Computed values

- Mo2SrBaO8 in Pm, No. 6, biaxially strained by +0.8% in the (100) plane: PET-OMAD-S (machine-learned potential) strain energy per atom 0.287 meV per atom, average of the two in-plane principal stresses (tension taken as positive) 0.353 GPa
- TlPF6 (thallium hexafluorophosphate) in R-3m, No. 166, biaxially strained by +1.6% in the (0001) plane, cell otherwise fixed: DFT-LDA strain energy per atom 1.228 meV per atom, average of the two in-plane principal stresses (tension taken as positive) 1.072 GPa
- MgSr5O6 in C2/m, No. 12, biaxially strained by +1% in the (100) plane: PET-MAD-S 1.6+D3(BJ) (machine-learned potential) strain energy per atom 1.880 meV per atom, average of the two in-plane principal stresses (tension taken as positive) 1.902 GPa
- Sn8AuAg in C222, No. 21, biaxially strained by +1% in the (100) plane: PET-OMat-S (machine-learned potential) strain energy per atom 1.022 meV per atom, average of the two in-plane principal stresses (tension taken as positive) 0.556 GPa
- Pt2Rb3KH4 in P-4m2, No. 115, uniaxial strain ∥ [100]: -1.6%: GGA-PBEsol strain energy per atom 0.589 meV per atom, uniaxial stress (tension positive) -0.467 GPa
- NiCo4 in Immm, No. 71, biaxially strained by +2.4% in the (100) plane, cell otherwise fixed: PET-OMat-S (machine-learned potential) strain energy per atom 16.73 meV per atom, average of the two in-plane principal stresses (tension taken as positive) 9.895 GPa
- AlGaN2 in P4/nmm, No. 129, biaxially strained by +1.6% in the (001) plane: r2SCAN meta-GGA strain energy per atom 5.945 meV per atom, average of the two in-plane principal stresses (tension taken as positive) 6.467 GPa
- Ga9NAs8 in P31m, No. 157, biaxially strained by +0.8% in the (10-10) plane: PET-MAD-S 1.6+D3(BJ) (machine-learned potential) strain energy per atom 1.267 meV per atom, average of the two in-plane principal stresses (tension taken as positive) 1.224 GPa
- Hg3SSe2 in P3m1, -1.6% uniaxial strain along [11-20]: PET-MAD-S 1.6 (machine-learned potential) strain energy per atom 0.885 meV per atom, uniaxial stress (tension positive) -0.593 GPa
- RbHS in P21/m, +1.5% biaxial strain in the (010) plane, other dimensions held: GGA-PBEsol strain energy per atom 1.022 meV per atom, average of the two in-plane principal stresses (tension taken as positive) 0.414 GPa
- PdIn in Pm-3m, +1.6% uniaxial strain along [110], other dimensions held: SevenNet-l3i5 (machine-learned potential) strain energy per atom 1.909 meV per atom, uniaxial stress (tension positive) 2.063 GPa
- CsCl2 in I4/mmm, No. 139, -1.5% axial strain along [100] at fixed cross-section: optB88-vdW strain energy per atom 0.599 meV per atom, uniaxial stress (tension positive) -0.343 GPa
- AlMg2NaS4 in I-42m, No. 121, biaxially strained by +2.4% in the (100) plane: GGA-PBEsol strain energy per atom 4.642 meV per atom, average of the two in-plane principal stresses (tension taken as positive) 1.345 GPa
- GeSiO4 in Cmmm, No. 65, biaxially strained by +0.8% in the (010) plane: r2SCAN meta-GGA strain energy per atom 2.474 meV per atom, average of the two in-plane principal stresses (tension taken as positive) 6.389 GPa
- Tl2Ba2O5 in Ima2, No. 46, biaxially strained by +2.4% in the (001) plane: N12 strain energy per atom 7.764 meV per atom, average of the two in-plane principal stresses (tension taken as positive) 3.020 GPa
- Zn2CdS3 in P3m1, No. 156, biaxially strained by +1.6% in the (11-20) plane: Stillinger-Weber (force field) strain energy per atom 4.499 meV per atom, average of the two in-plane principal stresses (tension taken as positive) 2.014 GPa
- zinc blende magnesium selenide, biaxially strained by -1.5% in the (110) plane: PET-MAD-S 1.6 (machine-learned potential) strain energy per atom 3.174 meV per atom, average of the two in-plane principal stresses (tension taken as positive) -1.227 GPa
- CdPb2S3 in Immm, +0.8% biaxial strain in the (001) plane: SevenNet-l3i5 (machine-learned potential) strain energy per atom 0.951 meV per atom, average of the two in-plane principal stresses (tension taken as positive) 0.760 GPa
- SnSiGe2 in P-4m2, -2.25% biaxial strain in the (001) plane: r2SCAN meta-GGA strain energy per atom 10.49 meV per atom, average of the two in-plane principal stresses (tension taken as positive) -3.011 GPa
- ZrSHCl in R3m, No. 160, uniaxial strain ∥ [1-100]: +1.2%: DFT-LDA strain energy per atom 1.285 meV per atom, uniaxial stress (tension positive) 2.149 GPa
- TiZrSr2O6 in C2/m, No. 12, biaxially strained by +1.6% in the (001) plane, cell otherwise fixed: r2SCAN+D3(BJ)-ATM strain energy per atom 7.968 meV per atom, average of the two in-plane principal stresses (tension taken as positive) 6.016 GPa
- Al2In3AsSb4 in R3m, No. 160, biaxially strained by +2% in the (10-10) plane: SevenNet-0 (machine-learned potential) strain energy per atom 4.883 meV per atom, average of the two in-plane principal stresses (tension taken as positive) 1.196 GPa
- Ga3In2As2Sb3 in R3m, No. 160, biaxially strained by -0.5% in the (10-10) plane: GGA-PBEsol strain energy per atom 0.363 meV per atom, average of the two in-plane principal stresses (tension taken as positive) -0.460 GPa
- PbSiO3 (lead metasilicate) in Pm-3m, No. 221, biaxially strained by -4.5% in the (001) plane, cell otherwise fixed: PET-OMat-S (machine-learned potential) strain energy per atom 66.06 meV per atom, average of the two in-plane principal stresses (tension taken as positive) -25.39 GPa